DFT results

Compound; Symmetry; Method; Result
ZnMnCr₄Te₈; F4̄3m; r²SCAN+rVV10; "average phonon frequency ⟨ω⟩ 146 cm^-1; θD (from mean phonon frequency) 280 K; max. phononic bandgap width 21 cm^-1; zero-point energy (ZPE) 27.1 meV per atom; mass-specific isochoric heat capacity at 298 K 0.247 J/g·K"
ThB4O8; C2/c; r2SCAN; "mean vibrational wavenumber of the Th sublattice 117 cm^-1; mean vibrational wavenumber of the B sublattice 856 cm^-1; mean vibrational wavenumber of the O sublattice 583 cm^-1"
GaSiAsSe; P3m1; r²SCAN+rVV10; "mean vibrational wavenumber of the Ga sublattice 176 cm^-1; mean vibrational wavenumber of the Si sublattice 334 cm^-1; mean vibrational wavenumber of the As sublattice 166 cm^-1; mean vibrational wavenumber of the Se sublattice 157 cm^-1"
AgCd₂AlO₄; I4̄2m; r2SCAN; "average phonon frequency ⟨ω⟩ 310 cm^-1; θD (from mean phonon frequency) 595 K; max. phononic bandgap width 171 cm^-1; zero-point energy (ZPE) 57.7 meV per atom; mass-specific isochoric heat capacity at 298 K 0.375 J/g·K"
orthorhombic TiNiSi; Pnma; r2SCAN; "mean vibrational wavenumber of the Ti sublattice 243 cm^-1; mean vibrational wavenumber of the Ni sublattice 214 cm^-1; mean vibrational wavenumber of the Si sublattice 358 cm^-1"
Mg₃ZnV₈O₁₆; C2; r²SCAN+U; "mean vibrational wavenumber of the Mg sublattice 348 cm^-1; mean vibrational wavenumber of the Zn sublattice 189 cm^-1; mean vibrational wavenumber of the V sublattice 292 cm^-1; mean vibrational wavenumber of the O sublattice 464 cm^-1"
Li₂PO₂N; Cmc2₁; r2SCAN; "mean vibrational wavenumber of the Li sublattice 421 cm^-1; mean vibrational wavenumber of the P sublattice 617 cm^-1; mean vibrational wavenumber of the O sublattice 506 cm^-1; mean vibrational wavenumber of the N sublattice 672 cm^-1"
Mn₂TiTe₆; C2/m; r²SCAN+rVV10; "mean vibrational wavenumber of the Mn sublattice 184 cm^-1; mean vibrational wavenumber of the Ti sublattice 167 cm^-1; mean vibrational wavenumber of the Te sublattice 95 cm^-1"
BaAgBiS3; P21/m; r²SCAN+rVV10; "mean vibrational wavenumber of the Ag sublattice 80 cm^-1; mean vibrational wavenumber of the Ba sublattice 84 cm^-1; mean vibrational wavenumber of the Bi sublattice 74 cm^-1; mean vibrational wavenumber of the S sublattice 195 cm^-1"
Bi₃SbS₆; P2₁/m; r²SCAN+rVV10; "mean vibrational wavenumber of the Bi sublattice 75 cm^-1; mean vibrational wavenumber of the Sb sublattice 94 cm^-1; mean vibrational wavenumber of the S sublattice 202 cm^-1"
C₁₀H₁₄B₂Cl₄MnN₂O₄; P1̄; r²SCAN+rVV10; "mean vibrational wavenumber of the N sublattice 798 cm^-1; mean vibrational wavenumber of the H sublattice 1683 cm^-1; mean vibrational wavenumber of the Mn sublattice 143 cm^-1; mean vibrational wavenumber of the B sublattice 885 cm^-1; mean vibrational wavenumber of the C sublattice 856 cm^-1; mean vibrational wavenumber of the O sublattice 477 cm^-1"
silver(I) sulfate; I4̄2m; r2SCAN; "mean vibrational wavenumber of the Ag sublattice 82 cm^-1; mean vibrational wavenumber of the S sublattice 648 cm^-1; mean vibrational wavenumber of the O sublattice 478 cm^-1"
CdAu₂F₈; P4/mcc; r2SCAN; "mean vibrational wavenumber of the Cd sublattice 129 cm^-1; mean vibrational wavenumber of the Au sublattice 147 cm^-1; mean vibrational wavenumber of the F sublattice 315 cm^-1"
Bi3O4F; P2/c; r2SCAN; "mean vibrational wavenumber of the Bi sublattice 109 cm^-1; mean vibrational wavenumber of the O sublattice 374 cm^-1; mean vibrational wavenumber of the F sublattice 160 cm^-1"
hydrogen iodide; C2/c; r²SCAN+rVV10; "mean vibrational wavenumber of the H sublattice 892 cm^-1; mean vibrational wavenumber of the I sublattice 50 cm^-1"
NaLa₂TaO₆; P2₁/c; r2SCAN; "mean vibrational wavenumber of the Na sublattice 236 cm^-1; mean vibrational wavenumber of the La sublattice 128 cm^-1; mean vibrational wavenumber of the Ta sublattice 175 cm^-1; mean vibrational wavenumber of the O sublattice 394 cm^-1"
La₂MgPtO₆; R3̄; r2SCAN; "mean vibrational wavenumber of the La sublattice 124 cm^-1; mean vibrational wavenumber of the Mg sublattice 354 cm^-1; mean vibrational wavenumber of the Pt sublattice 202 cm^-1; mean vibrational wavenumber of the O sublattice 407 cm^-1"
AgCu₂TaS₄; P4̄2m; r2SCAN; "mean vibrational wavenumber of the Ag sublattice 78 cm^-1; mean vibrational wavenumber of the Cu sublattice 131 cm^-1; mean vibrational wavenumber of the Ta sublattice 160 cm^-1; mean vibrational wavenumber of the S sublattice 272 cm^-1"
CaAgF₃; Pnma; r2SCAN; "mean vibrational wavenumber of the Ag sublattice 77 cm^-1; mean vibrational wavenumber of the Ca sublattice 238 cm^-1; mean vibrational wavenumber of the F sublattice 228 cm^-1"
SnGeO₃; C2/c; r2SCAN; "mean vibrational wavenumber of the Sn sublattice 129 cm^-1; mean vibrational wavenumber of the Ge sublattice 295 cm^-1; mean vibrational wavenumber of the O sublattice 419 cm^-1"
BeSnAsP; I2₁2₁2₁; r2SCAN; "mean vibrational wavenumber of the Be sublattice 469 cm^-1; mean vibrational wavenumber of the Sn sublattice 142 cm^-1; mean vibrational wavenumber of the As sublattice 179 cm^-1; mean vibrational wavenumber of the P sublattice 291 cm^-1"
Li2PtF6; P42/mnm; r2SCAN; "mean vibrational wavenumber of the Li sublattice 341 cm^-1; mean vibrational wavenumber of the Pt sublattice 195 cm^-1; mean vibrational wavenumber of the F sublattice 334 cm^-1"
wurtzite-stannite copper cadmium germanium selenide; -; r2SCAN; "mean vibrational wavenumber of the Cu sublattice 117 cm^-1; mean vibrational wavenumber of the Cd sublattice 95 cm^-1; mean vibrational wavenumber of the Ge sublattice 192 cm^-1; mean vibrational wavenumber of the Se sublattice 155 cm^-1"
molybdenum dioxide; R3m; r²SCAN+U+rVV10; "mean vibrational wavenumber of the Mo sublattice 304 cm^-1; mean vibrational wavenumber of the O sublattice 523 cm^-1"